DFT results

Within r2SCAN meta-GGA, FeMn3Ni2 (P4/mmm, #123) (+3% biaxial strain in the (110) plane) is found to have a density of states within about 0.2 eV of the Fermi energy of 0.468 states/eV per atom, a spin polarisation of the electronic states near the Fermi level of -35.67 %, a largest on-site spin moment of 3.794 μ_B, a strain energy E_s of 12.35 meV/atom and a ⟨σ_∥⟩ (tension positive) of 3.683 GPa.
Sn2Zr (I4/mcm, #140) was studied in r2SCAN meta-GGA, where its average volume per atom equals 26.8 A^3/atom.
Hg2Mg3Te6Zn (P3m1, #156) was studied in DFT (PBEsol), where its B_0 equals 40 GPa.
Al2Co2Si (C2/m, #12) was studied in PBEsol+DMFT, where its largest screened d-shell local moment in the paramagnetic phase equals 0.109 μ_B, its max. d-shell μ_inst equals 1.314 μ_B and its m*/m_band equals 1.269.
MoNbPdZr (F-43m, #216) was studied in MACE-MPA-0 (machine-learned potential), where its arithmetic mean of the Voigt and Reuss shear moduli equals 40.11 GPa, its Young's modulus (Voigt–Reuss–Hill average) equals 111.9 GPa, its elastic stiffness constant C11 equals 231.6 GPa, its elastic stiffness constant C12 equals 151.4 GPa, its elastic stiffness constant C44 equals 40.12 GPa and its isotropic Poisson ratio (VRH) equals 0.395.
Within r2SCAN meta-GGA, AlIn5P6 (P3m1, #156) is found to have a minimum optical phonon frequency ω_min at the Γ point (imaginary modes negative) of 36.47 cm-1.
Within PBEsol+DMFT, MoNSiW (Pmm2, #25) is found to have a theoretical band gap of 0.00 eV.
Within GAM, B2 InPd is found to have a density of states within about 0.4 eV of the Fermi energy of 0.340 states/eV per atom.
Ta2V3 (Fmmm) (at 8 GPa) was studied in r2SCAN meta-GGA (remark: without LO-TO splitting), where its highest Γ-point phonon frequency equals 268 cm-1.
Within r2SCAN meta-GGA, BaNi2Pt2Sr (Imm2, #44) is found to have a density of states within about 0.4 eV of the Fermi energy of 0.605 states/eV per atom, a max. Γ phonon freq. (computed cell) of 176.1 cm-1 and a mixing enthalpy with respect to Imma SrPtNi and Imma BaPtNi of 14.84 meV/atom.
AlP (P-6m2, #187) was studied in GFN1-xTB (tight binding), where its average volume per atom equals 18.2 A^3/atom.
Ga2MgZr (P4/mmm, #123) was studied in r2SCAN meta-GGA, where its elastic stiffness constant C13 equals 59.18 GPa, its elastic stiffness constant C33 equals 187.0 GPa, its elastic stiffness constant C44 equals 65.35 GPa, its isotropic Poisson ratio (VRH) equals 0.218, its longitudinal sound speed in the polycrystalline material equals 5.498 km s⁻¹ and its isotropic aggregate V_S equals 3.301 km s⁻¹.